Relaxed structures from a DFT study of Ti on Al's site next to Zr on Al's site in AlN (P63mc)

They can include metastable forms, forms that only their symmetry keeps from distorting, and reference structures, such as a clean host or a free molecule. Many lattices were held, and may come from another functional. Learned potentials proposed many of the starting structures, and made any amorphous part.

A supercell with the defect (78 Al, 80 N, 1 Ti and 1 Zr atoms, net moment 2 μB), relaxed in HSE06:
160
Lattice="-12.4285 0 0 6.2142 -5.3817 9.9579 -1.5536 13.4542 0" pbc="T T T"
Al -12.432 7.178 -0.001
Al -9.307 7.166 0.003
Al -6.206 7.185 0
Al -3.125 7.171 0.001
Al -10.848 9.832 0.013
Al -1.582 9.833 0.011
Al -7.762 9.864 0.003
Al -4.664 9.869 0.002
Al -9.297 12.558 0.018
Al -6.214 12.56 0.007
Al -3.131 12.56 0.018
N -9.135 1.904 1.838
N -0.185 1.905 1.838
N -7.764 -0.902 1.921
N -4.661 -0.897 1.91
N -1.556 -0.9 1.92
N -6.18 1.798 1.892
N -3.142 1.802 1.893
N -10.874 4.477 1.893
N -7.736 4.521 1.901
N -4.664 4.491 1.9
N -1.582 4.521 1.893
N -9.304 7.15 1.907
N -6.206 7.187 1.906
N -3.13 7.163 1.905
N -0.002 7.161 1.899
N -10.839 9.789 1.906
N -1.59 9.79 1.905
N -7.761 9.86 1.911
N -4.666 9.866 1.909
N -12.428 12.237 1.977
Zr -10.875 0.808 2.136
Al -7.705 0.902 2.495
Al -4.66 0.896 2.496
Al -1.616 0.904 2.493
Al -9.284 3.643 2.49
Al -6.206 3.588 2.486
Al -3.114 3.595 2.484
Al -0.037 3.644 2.49
Al -10.873 6.276 2.484
Al -7.744 6.291 2.507
Al -4.672 6.274 2.504
Al -1.568 6.294 2.49
Al -9.296 8.933 2.501
Al -3.135 8.939 2.502
Al -6.211 8.969 2.506
Al 0 8.953 2.489
Al -10.823 11.556 2.521
Al -1.606 11.557 2.52
Al -7.759 11.653 2.5
Al -4.669 11.656 2.5
N -9.299 -1.821 4.411
N -6.21 -1.796 4.398
N -3.111 -1.795 4.398
N -0.023 -1.821 4.411
N -7.759 0.897 4.387
N -4.661 0.899 4.395
N -1.561 0.898 4.385
N 1.553 0.882 4.36
N -9.319 3.594 4.384
N -6.213 3.584 4.387
N -3.107 3.589 4.386
N -0.003 3.595 4.385
N -7.754 6.282 4.416
N -4.672 6.279 4.414
N -1.556 6.279 4.39
N 1.554 6.275 4.383
N -9.312 8.958 4.4
N -6.213 8.966 4.416
N -3.117 8.96 4.402
N 0 8.962 4.391
Al 1.553 -0.914 4.945
Al -7.767 -0.897 4.98
Al -4.66 -0.893 4.98
Al -1.555 -0.896 4.979
Al -9.328 1.787 4.955
Al -6.212 1.795 4.986
Al -3.108 1.797 4.983
Al 0.006 1.789 4.956
Al -7.763 4.478 4.982
Al -4.662 4.476 4.98
Al -1.557 4.486 4.983
Al 1.553 4.484 4.977
Al -9.324 7.167 4.98
Al -6.212 7.181 5.028
Al -3.107 7.169 4.983
Al 0 7.169 4.978
Al -1.556 9.848 4.989
Al 1.556 9.848 4.989
Al -7.77 9.867 4.989
Al -4.659 9.869 4.991
N -6.224 -3.574 6.89
N -3.097 -3.573 6.892
N 0.005 -3.593 6.881
N 3.102 -3.592 6.881
N -7.776 -0.884 6.873
N -4.66 -0.887 6.876
N -1.545 -0.885 6.872
N 1.553 -0.901 6.86
N -6.214 1.797 6.884
N -3.105 1.794 6.878
N 0.004 1.799 6.861
N 3.102 1.794 6.859
N -7.768 4.473 6.875
N -4.659 4.473 6.876
N -1.554 4.485 6.881
N 1.553 4.487 6.876
N -9.332 7.173 6.872
N -3.097 7.173 6.874
N 0 7.172 6.877
N -6.214 7.193 6.977
Al 1.552 0.893 7.449
Al -6.223 -1.765 7.455
Al -3.097 -1.765 7.457
Al 0.004 -1.792 7.456
Al 3.102 -1.791 7.455
Al -7.776 0.907 7.462
Al -4.659 0.905 7.471
Al -1.544 0.906 7.462
Al -6.214 3.589 7.476
Al -3.101 3.583 7.474
Al 0.002 3.587 7.465
Al 3.1 3.58 7.465
Al -7.803 6.258 7.467
Al -4.625 6.258 7.468
Al -1.547 6.277 7.478
Al 1.548 6.277 7.477
Al -6.214 9.031 7.494
Al -3.095 8.964 7.459
Al 0.001 8.964 7.469
Al 3.095 8.964 7.458
N -1.527 -4.49 9.35
N 4.634 -4.487 9.349
N -6.238 -1.729 9.344
N -3.082 -1.729 9.347
N -7.886 6.215 9.35
N 1.554 -4.487 9.364
N -4.661 -4.288 9.412
N 0.004 -1.791 9.363
N 3.102 -1.787 9.362
N -4.658 0.91 9.371
N -1.537 0.912 9.36
N 1.547 0.894 9.356
N 4.648 0.92 9.362
N -6.215 3.595 9.377
N -3.088 3.566 9.37
N 0.003 3.591 9.367
N 3.085 3.569 9.363
N -4.543 6.214 9.351
N -1.536 6.278 9.378
N 1.536 6.281 9.376
Al -6.302 -3.507 9.906
Al -3.02 -3.508 9.906
Al -4.661 -0.886 9.946
Ti -6.215 7.179 9.858
Al 0.015 -3.583 9.951
Al 3.091 -3.58 9.951
Al -1.53 -0.867 9.956
Al 1.551 -0.892 9.954
Al 4.64 -0.864 9.952

A supercell with the defect (78 Al, 80 N, 1 Ti and 1 Zr atoms), relaxed in HSE06:
160
Lattice="-12.4285 0 0 6.2142 -5.3817 9.9579 -1.5536 13.4542 0" pbc="T T T"
Al -12.432 7.182 0
Al -9.308 7.169 0.003
Al -3.124 7.176 0
Al -10.848 9.837 0.018
Al -1.582 9.838 0.015
Al -7.761 9.864 0.003
Al -4.665 9.869 0.002
Al -9.285 12.563 0.016
Al -6.214 12.561 0.007
Al -3.143 12.565 0.015
N -9.111 1.899 1.832
N -0.208 1.899 1.831
N -7.763 -0.905 1.919
N -4.661 -0.9 1.911
N -1.558 -0.902 1.918
N -6.175 1.798 1.894
N -3.147 1.801 1.894
N -10.875 4.469 1.893
N -7.734 4.522 1.899
N -4.665 4.492 1.899
N -1.584 4.523 1.893
N -9.305 7.15 1.907
N -6.206 7.187 1.905
N -3.13 7.165 1.904
N -0.001 7.162 1.9
N -10.838 9.79 1.908
N -1.591 9.791 1.907
N -7.762 9.858 1.91
N -4.667 9.865 1.908
N -12.428 12.236 1.971
Zr -10.874 0.853 2.099
Al -7.694 0.896 2.499
Al -4.661 0.894 2.499
Al -1.626 0.899 2.498
Al -9.278 3.639 2.488
Al -6.205 3.589 2.487
Al -3.116 3.595 2.484
Al -0.043 3.64 2.487
Al -10.874 6.272 2.483
Al -7.744 6.291 2.506
Al -4.671 6.275 2.502
Al -1.568 6.296 2.49
Al -9.297 8.933 2.503
Al -3.136 8.941 2.504
Al -6.211 8.969 2.506
Al 0 8.955 2.489
Al -10.828 11.558 2.525
Al -7.759 11.648 2.503
Al -1.6 11.559 2.525
Al -4.669 11.653 2.503
N -9.299 -1.816 4.412
N -6.21 -1.798 4.402
N -3.111 -1.797 4.401
N -0.022 -1.816 4.411
N -7.756 0.897 4.391
N -4.661 0.899 4.397
N -1.564 0.898 4.389
N 1.553 0.888 4.361
N -9.315 3.595 4.381
N -6.212 3.586 4.389
N -3.108 3.59 4.387
N -0.006 3.595 4.381
N -7.754 6.283 4.414
N -4.671 6.28 4.412
N -1.556 6.281 4.39
N 1.554 6.275 4.383
N -9.311 8.96 4.403
N -6.213 8.967 4.415
N -3.118 8.962 4.404
N 0 8.964 4.391
Al 1.554 -0.902 4.937
Al -7.766 -0.896 4.982
Al -4.661 -0.893 4.982
Al -1.555 -0.896 4.982
Al -9.331 1.787 4.954
Al -6.211 1.797 4.989
Al -3.109 1.798 4.985
Al 0.009 1.788 4.953
Al -7.762 4.48 4.983
Al -4.662 4.48 4.981
Al -1.557 4.486 4.981
Al 1.553 4.481 4.972
Al -9.324 7.167 4.98
Al -6.212 7.183 5.024
Al -3.106 7.17 4.983
Al 0 7.17 4.976
Al -7.767 9.865 4.996
Al -4.661 9.867 4.998
Al -1.555 9.853 4.988
Al 1.555 9.852 4.988
N -6.221 -3.577 6.9
N -3.101 -3.577 6.901
N 0.005 -3.59 6.88
N 3.101 -3.59 6.88
N -7.775 -0.884 6.875
N -4.661 -0.886 6.876
N -1.546 -0.885 6.874
N 1.553 -0.899 6.858
N -6.214 1.801 6.887
N -3.106 1.796 6.881
N 0.002 1.799 6.86
N 3.103 1.797 6.86
N -7.768 4.479 6.878
N -4.659 4.479 6.879
N -1.554 4.486 6.88
N 1.553 4.486 6.872
N -9.333 7.173 6.872
N -3.097 7.174 6.875
N 0 7.173 6.875
N -6.214 7.194 6.966
Al 1.552 0.895 7.445
Al -6.222 -1.765 7.455
Al -3.099 -1.765 7.456
Al 0.006 -1.79 7.455
Al 3.101 -1.789 7.454
Al -7.776 0.91 7.462
Al -4.659 0.907 7.473
Al -1.545 0.907 7.461
Al -6.214 3.593 7.478
Al -3.102 3.586 7.474
Al 0.002 3.587 7.463
Al 3.1 3.583 7.463
Al -7.799 6.266 7.466
Al -4.63 6.266 7.468
Al -1.547 6.277 7.474
Al 1.547 6.276 7.472
Al -6.214 9.021 7.517
Al -3.093 8.965 7.458
Al 0 8.965 7.467
Al 3.092 8.965 7.456
N -1.523 -4.487 9.348
N 4.63 -4.485 9.347
N -6.239 -1.723 9.342
N -3.081 -1.724 9.345
N 1.554 -4.487 9.363
N -4.661 -4.297 9.439
N 0.005 -1.789 9.362
N 3.102 -1.785 9.362
N -4.659 0.912 9.374
N -1.538 0.916 9.36
N 1.549 0.897 9.355
N 4.649 0.925 9.362
N -6.214 3.602 9.379
N -3.089 3.572 9.37
N 0.003 3.592 9.365
N 3.087 3.575 9.362
N -7.88 6.232 9.355
N -4.549 6.23 9.356
N -1.534 6.277 9.376
N 1.535 6.28 9.373
Al -6.306 -3.498 9.9
Al -3.015 -3.499 9.901
Al -4.661 -0.885 9.947
Ti -6.215 7.149 9.901
Al 0.018 -3.58 9.953
Al 3.089 -3.577 9.952
Al -1.528 -0.863 9.955
Al 1.552 -0.889 9.954
Al 4.638 -0.86 9.952
Al 0.008 1.804 9.957
